Computed values

TlTaF6 [R-3, #148], substitutional cadmium impurity at the thallium site, 1 in 4
functional: HSE06 hybrid DFT
theoretical widest gap near the Fermi level: 3.125 eV
theoretical gap between filled and empty levels: 1.176 eV
net spin moment of the cell: 1 μB
largest spin moment on one atom: 0.440 μB

LaO2 [Amm2, #38], (010) facet, 7.4 Å film
functional: r²SCAN+D4
remark: doubtful: it includes the strain energy of another functional's geometry
surface energy: 1.3 J/m2

tetragonal barium iron arsenide
functional: DFT (PBEsol)
lattice constant a: 3.919 Å
lattice constant c: 12.40 Å
density: 6.952 g/cm³
mean distance to the nearest neighbour: 2.512 Å
shortest distance between two atoms: 2.300 Å
measured: a = 3.963 Å

Nb2Ru [P-3m1, #164], (11-20) facet, 4.5 Å film
functional: vdW-DF2
work function: 4.1 eV

AuInCr4S8 [F-43m, #216], neutral missing sulfur atom (next to 3 Cr and 1 In), 28-atom cell
functional: AM05
net spin moment of the cell: 23.97 μB
largest spin moment on one atom: 3.174 μB

In6GaNAs6 [P1, #1], neutral missing arsenic atom (site 4 of 6), 42-atom cell, from the pure elements
functional: DFT-LDA
remark: doubtful: it includes the strain energy of another functional's geometry
defect formation energy: 2.3 eV

Ti3Ni [Imm2, #44], substitutional aluminum impurity at the nickel site, 20% Al
functional: r²SCAN+rVV10
density of states within about 0.4 eV of the Fermi level: 1.066 states/eV per atom

1T-VSe2 [P-3m1], Br substituting for Se, 1 in 18
functional: N12
density of states within about 0.4 eV of the Fermi level: 0.735 states/eV per atom
spin polarisation near the Fermi level: 6.66 %
net spin moment of the cell: 1.866 μB
largest spin moment on one atom: 0.424 μB

Rb4SSe [P4/mmm, #123], (101) facet, 18.0 Å film
functional: r2SCAN meta-GGA
electron affinity: 0.9 eV

Mg4CdZnO6 [C2/m, #12], neutral antisite zinc on the magnesium sublattice (site 1 of 2), 24-atom cell
functional: HSE06 hybrid DFT
theoretical widest gap near the Fermi level: 3.700 eV
theoretical gap between filled and empty levels: 3.700 eV

BaMn3As3 [P63/m]
functional: MACE-MPA-0 (machine-learned potential)
remark: without LO-TO splitting
top optical phonon: 300 cm-1

Nb2Cu3Al [P63/mmc, #194], substitutional hafnium impurity at the niobium site, 1 in 12
functional: HSE06 hybrid DFT
substitution energy: -0.4 eV

Ni7GaP2 [I4/mmm, #139], (100) facet, 3.6 Å film
functional: DFT (PBEsol)
surface energy: 2.0 J/m2

InGa3As2Sb2 [Pmm2, #25], neutral missing gallium atom (site 1 of 2), 32-atom cell
functional: r2SCAN meta-GGA
density of states within about 0.4 eV of the Fermi level: 0.275 states/eV per atom

LISe (LiInSe2) [R-3m, #166], (10-10) facet, 11.2 Å film
functional: OFR2
work function: 5.3 eV

Ru3Ir [P63/mmc, #194], substitutional copper impurity at the ruthenium site, 1 in 18
functional: DFT (PBEsol)
density of states within about 0.4 eV of the Fermi level: 0.862 states/eV per atom

lithium ozonide (LiO3) [Imm2, #44], (100) facet, 6.8 Å film
functional: DFT (PBEsol)
density of states within about 0.2 eV of the Fermi level: 0.401 states/eV per atom

Cs2PdHgCl6 [I4/mmm, #139], (100) facet, 3.7 Å film
functional: DFT (PBEsol)
theoretical smallest direct gap: 1.590 eV

InTeS2 [R-3m, #166], (10-10) facet, 10.9 Å film
functional: HSE06 hybrid DFT
theoretical band gap: 0.0 eV

1T-titanium(IV) telluride [P-3m1, #164], substitutional bismuth impurity at the titanium site, 1 in 9
functional: r²SCAN+D3(BJ)
lattice constant a: 3.871 Å
lattice constant c: 6.518 Å
mean distance from the doped site to its 6 nearest neighbours: 3.004 Å
change in volume per atom: 4.375 %

Mg2Zn4GeO8 [I4/mmm, #139]
functional: DFT (PBEsol)
mean electronic relative permittivity: 4.192
long-wavelength refractive index (mean over directions): 2.047

CaY3Bi4 [P2/c, #13], (010) facet, 8.8 Å film
functional: r2SCAN meta-GGA
work function: 4.3 eV

Ga5AlAs4Sb2 [Pmm2]
functional: optPBE-vdW
theoretical gap between filled and empty levels: 0.193 eV

ZrBrCl [R3m, #160]
functional: rVV10
mean electron mass: 0.69 m_e